- Al3Ga3Sb2PAs3 (#8): B1WC (remark: doubtful: it includes the strain energy of another functional's geometry) alloy formation enthalpy from the R3m parent compounds GaAlPAs and GaAlSbAs 0.066 meV/atom